DFT results

* Ta3PtN [P21/m, #11]: DFT (r2SCAN) principal component of the electric field gradient at the nitrogen site 0.17 ×10²¹ V/m², (V_xx − V_yy)/V_zz at the N site 0.35, N NQCC (absolute value) 0.084 MHz, highest N NQR frequency 0.070 MHz
* La2HfVN5 [Cmc21]: DFT (r2SCAN) principal component of the electric field gradient at the hafnium site 17.2 ×10²¹ V/m², (V_xx − V_yy)/V_zz at the Hf site 0.03, Hf NQCC (absolute value) 1399 MHz, highest Hf NQR frequency 300 MHz, principal component of the electric field gradient at the vanadium site 4.80 ×10²¹ V/m², (V_xx − V_yy)/V_zz at the V site 0.73
* LaCu6Ge2 [P4/mmm, #123]: DFT (r2SCAN) principal component of the electric field gradient at the lanthanum site 2.31 ×10²¹ V/m², (V_xx − V_yy)/V_zz at the La site 0.00, La NQCC (absolute value) 11.5 MHz, highest La NQR frequency 2.46 MHz, principal component of the electric field gradient at the germanium site 9.58 ×10²¹ V/m², (V_xx − V_yy)/V_zz at the Ge site 0.00
* CsNiPaSe3 [P21/m, #11]: r2SCAN+rVV10 principal component of the electric field gradient at the cesium site -7.98 ×10²¹ V/m², (V_xx − V_yy)/V_zz at the Cs site 0.61, Cs NQCC (absolute value) 0.662 MHz, highest Cs NQR frequency 0.136 MHz, principal component of the electric field gradient at the nickel site 4.71 ×10²¹ V/m², (V_xx − V_yy)/V_zz at the Ni site 0.84
* Y2Pt4AlSn3 [P-4m2]: DFT (r2SCAN) principal component of the electric field gradient at the yttrium site 3.17 ×10²¹ V/m², (V_xx − V_yy)/V_zz at the Y site 0.49, principal component of the electric field gradient at the aluminum site -0.92 ×10²¹ V/m², (V_xx − V_yy)/V_zz at the Al site 0.00, Al NQCC (absolute value) 3.26 MHz, highest Al NQR frequency 0.979 MHz
* C6H3OP [Pnma, #62]: r2SCAN+rVV10 principal component of the electric field gradient at the phosphorus site -2.75 ×10²¹ V/m², (V_xx − V_yy)/V_zz at the P site 0.11, principal component of the electric field gradient at the oxygen site 8.44 ×10²¹ V/m², (V_xx − V_yy)/V_zz at the O site 0.03, O NQCC (absolute value) 5.22 MHz, highest O NQR frequency 1.57 MHz
* La2AgSi3 [Fmmm, #69]: DFT (r2SCAN) principal component of the electric field gradient at the silver site 7.60 ×10²¹ V/m², (V_xx − V_yy)/V_zz at the Ag site 0.09
* Cr3Se2S2 [C2/m, #12]: DFT (r2SCAN) principal component of the electric field gradient at the selenium site 5.12 ×10²¹ V/m², (V_xx − V_yy)/V_zz at the Se site 0.06, principal component of the electric field gradient at the sulfur site -2.93 ×10²¹ V/m², (V_xx − V_yy)/V_zz at the S site 0.36, S NQCC (absolute value) 4.92 MHz, highest S NQR frequency 2.51 MHz